{"formula": "GeSi3O8", "sg": "Pmmm", "case": "+2.25% shear strain between [001] and [100]", "xc": "GGA-PBEsol", "frequency of the lowest Γ-point optical mode (negative values denote imaginary frequencies) [cm⁻¹]": 192.4}
{"formula": "Ga3AlN4", "sg": "P3m1", "xc": "r²SCAN", "frequency of the lowest Γ-point optical mode (negative values denote imaginary frequencies) [cm⁻¹]": 107.4}
{"formula": "LaHg2", "sg": "P6/mmm", "xc": "GGA-PBEsol", "frequency of the lowest Γ-point optical mode (negative values denote imaginary frequencies) [cm⁻¹]": 46.56}
{"formula": "AgNiPdSn", "sg": "Amm2", "xc": "PET-OMat-S (machine-learned potential)", "frequency of the lowest Γ-point optical mode (negative values denote imaginary frequencies) [cm⁻¹]": 20.02}
{"formula": "AuO2", "sg": "Cmcm", "xc": "PBE+D3(BJ)", "frequency of the lowest Γ-point optical mode (negative values denote imaginary frequencies) [cm⁻¹]": 45.55}
{"formula": "In2PSb", "sg": "P3m1", "xc": "SevenNet-l3i5 (machine-learned potential)", "frequency of the lowest Γ-point optical mode (negative values denote imaginary frequencies) [cm⁻¹]": 47.54}
{"formula": "HfTa3C4", "sg": "Pm-3m", "case": "at 2.5 GPa", "xc": "PET-OMAD-S (machine-learned potential)", "frequency of the lowest Γ-point optical mode (negative values denote imaginary frequencies) [cm⁻¹]": 120.7}
{"formula": "rutile ZnF2", "sg": "P42/mnm", "case": "+2.4% biaxial strain in the (001) plane, other dimensions held", "xc": "PET-OMAD-S (machine-learned potential)", "frequency of the lowest Γ-point optical mode (negative values denote imaginary frequencies) [cm⁻¹]": 14.03}
{"formula": "PtCoSi", "sg": "P3m1", "xc": "MACE-MPA-0 (machine-learned potential)", "frequency of the lowest Γ-point optical mode (negative values denote imaginary frequencies) [cm⁻¹]": 97.54}
{"formula": "caesium hexafluorobismuthate", "sg": "R-3", "case": "+1% biaxial strain in the (0001) plane, other dimensions held", "xc": "GGA-PBE", "frequency of the lowest Γ-point optical mode (negative values denote imaginary frequencies) [cm⁻¹]": 36.06, "average ε_∞": 2.167, "direction-averaged n(0)": 1.472, "birefringence Δn (n_e − n_o)": 0.014}
{"formula": "NaAgO4", "sg": "P2/m", "xc": "SevenNet-l3i5 (machine-learned potential)", "frequency of the lowest Γ-point optical mode (negative values denote imaginary frequencies) [cm⁻¹]": 84.25}
{"formula": "bismuth tellurium chloride", "sg": "P63mc", "case": "+1.5% uniaxial strain along [0001]", "xc": "r²SCAN+D3(BJ)", "frequency of the lowest Γ-point optical mode (negative values denote imaginary frequencies) [cm⁻¹]": 17.50}
{"formula": "Cd2Hg3Se3Te2", "sg": "R3m", "xc": "MACE-MPA-0 (machine-learned potential)", "frequency of the lowest Γ-point optical mode (negative values denote imaginary frequencies) [cm⁻¹]": 17.97}
{"formula": "CsBa2PI2", "sg": "P-6m2", "xc": "MACE-MPA-0 (machine-learned potential)", "frequency of the lowest Γ-point optical mode (negative values denote imaginary frequencies) [cm⁻¹]": 19.05}
{"formula": "CuAu-ordered GaAlAs2", "xc": "DFT-LDA", "frequency of the lowest Γ-point optical mode (negative values denote imaginary frequencies) [cm⁻¹]": 82.32}
{"formula": "Hg5S2Se3", "sg": "I-4m2", "xc": "Stillinger-Weber (force field)", "frequency of the lowest Γ-point optical mode (negative values denote imaginary frequencies) [cm⁻¹]": 37.10}
{"formula": "gamma-molybdenum monocarbide", "sg": "P-6m2", "xc": "MACE-MPA-0 (machine-learned potential)", "frequency of the lowest Γ-point optical mode (negative values denote imaginary frequencies) [cm⁻¹]": 441.3}
{"formula": "AgCuHgI4", "sg": "P222", "xc": "PET-MAD-S 1.6 (machine-learned potential)", "frequency of the lowest Γ-point optical mode (negative values denote imaginary frequencies) [cm⁻¹]": 23.62}
{"formula": "YIn4N5", "sg": "C2/m", "xc": "MACE-MPA-0 (machine-learned potential)", "frequency of the lowest Γ-point optical mode (negative values denote imaginary frequencies) [cm⁻¹]": 94.06}
{"formula": "L10 CoNi", "case": "at 15 GPa", "xc": "MEAM (force field)", "frequency of the lowest Γ-point optical mode (negative values denote imaginary frequencies) [cm⁻¹]": 256.3}
{"formula": "zinc blende cadmium(II) telluride", "case": "-4.5% uniaxial strain along [111]", "xc": "PET-MAD-S 1.6 (machine-learned potential)", "frequency of the lowest Γ-point optical mode (negative values denote imaginary frequencies) [cm⁻¹]": 138.5}
{"formula": "zirconium(IV) telluride", "case": "nanosheet, on the lattice of TiTe2", "xc": "DFT-LDA", "frequency of the lowest Γ-point optical mode (negative values denote imaginary frequencies) [cm⁻¹]": 94.13}
{"formula": "SnGeO4", "sg": "Cmmm", "case": "+1% uniaxial strain along [100]", "xc": "AM05", "frequency of the lowest Γ-point optical mode (negative values denote imaginary frequencies) [cm⁻¹]": 65.25}
{"formula": "LaYAl2O6", "sg": "Imm2", "xc": "GGA-PBE", "frequency of the lowest Γ-point optical mode (negative values denote imaginary frequencies) [cm⁻¹]": 18.50}
{"formula": "ScInN2", "sg": "P-3m1", "case": "-2.4% uniaxial strain along [0001]", "xc": "GGA-PBE", "frequency of the lowest Γ-point optical mode (negative values denote imaginary frequencies) [cm⁻¹]": 78.24}
{"formula": "Ga2PAs", "sg": "P3m1", "case": "-3% biaxial strain in the (10-10) plane, other dimensions held", "xc": "GFN1-xTB (tight binding)", "frequency of the lowest Γ-point optical mode (negative values denote imaginary frequencies) [cm⁻¹]": 50.20}
{"formula": "2H-WSe2", "sg": "P63/mmc", "case": "-1.5% biaxial strain in the (0001) plane", "xc": "PET-MAD-S 1.6+D3(BJ) (machine-learned potential)", "frequency of the lowest Γ-point optical mode (negative values denote imaginary frequencies) [cm⁻¹]": 17.92}
{"formula": "Sn2GeSi", "sg": "P-4m2", "case": "-1.5% biaxial strain in the (001) plane, other dimensions held", "xc": "PBE+D3", "frequency of the lowest Γ-point optical mode (negative values denote imaginary frequencies) [cm⁻¹]": 52.67}
{"formula": "SiGe", "sg": "R-3m", "case": "-1% biaxial strain in the (0001) plane", "xc": "GGA-PBEsol", "frequency of the lowest Γ-point optical mode (negative values denote imaginary frequencies) [cm⁻¹]": 72.67}
{"formula": "InGaN2", "sg": "Pmc21", "case": "+1.5% uniaxial strain along [010], other dimensions held", "xc": "GFN1-xTB (tight binding)", "frequency of the lowest Γ-point optical mode (negative values denote imaginary frequencies) [cm⁻¹]": 68.98}
{"formula": "tetragonal CsO2", "sg": "I4/mmm", "case": "-1% biaxial strain in the (001) plane", "xc": "DFT-LDA", "frequency of the lowest Γ-point optical mode (negative values denote imaginary frequencies) [cm⁻¹]": 165.7}
{"formula": "InAlAsSb", "sg": "P3m1", "case": "+1.5% biaxial strain in the (10-10) plane", "xc": "SevenNet-0 (machine-learned potential)", "frequency of the lowest Γ-point optical mode (negative values denote imaginary frequencies) [cm⁻¹]": 55.02}